Computed values

With r2SCAN on HSE06 geometries, we obtain for a complex of a N self-interstitial and a N self-interstitial in hexagonal gallium nitride (charge +1, spin 1/2, about C1 symmetry, nucleus: N with 1 N at 1.40 Å and 3 Ga at 1.94 to 2.01 Å, 1.4 Å from the atom with the most spin) (remark: in a test radical the isotropic part was over 25% off the all-electron value) an isotropic part of the nitrogen-14 hyperfine tensor of 0.96 MHz and a ¹⁴N anisotropic hyperfine constant b (A∥ = a + 2b) of 2.60 MHz.

With PBEsol on HSE06 geometries, we obtain for As on N's site in wurtzite AlN (space group P63mc) (charge +2, spin 1, about Cs symmetry, nucleus: N with 4 Al at 1.84 to 1.90 Å, 3.28 Å from the atom with the most spin, mean of 2 alike) an isotropic part of the nitrogen-14 hyperfine tensor of 1.72 MHz, a ¹⁴N anisotropic hyperfine constant b (A∥ = a + 2b) of 1.50 MHz, an e²Qq/h (¹⁴N) of -0.22 MHz and a Voronoi spin population of the atom of 0.057 electrons.

Calculations on a complex of a substitutional P impurity at the Si site and a substitutional P impurity at the Si site in beta-silicon nitride (space group P63/m, no. 176) (charge +1, spin 1/2, about C1 symmetry, nucleus: N with 2 P at 1.58 to 2.08 Å and 1 Si at 1.73 Å, 2.08 Å from the atom with the most spin) with r2SCAN on HSE06 geometries (remark: this charge is never the stable one; in a test radical the isotropic part was over 25% off the all-electron value) yield an isotropic part of the nitrogen-14 hyperfine tensor of 133 MHz and a ¹⁴N anisotropic hyperfine constant b (A∥ = a + 2b) of 8.33 MHz.

Calculations on an oxygen–silicon divacancy in orthorhombic disilicon dinitride oxide (space group Cmc21, no. 36) (charge -3, spin 1/2, about C1 symmetry, nucleus: N with 3 Si at 1.72 to 1.75 Å, 1.75 Å from the atom with the most spin) with PBEsol on HSE06 geometries yield an isotropic part of the nitrogen-14 hyperfine tensor of 32.3 MHz, a ¹⁴N anisotropic hyperfine constant b (A∥ = a + 2b) of 2.98 MHz, an e²Qq/h (¹⁴N) of -2.15 MHz and a Voronoi spin population of the atom of 0.066 electrons.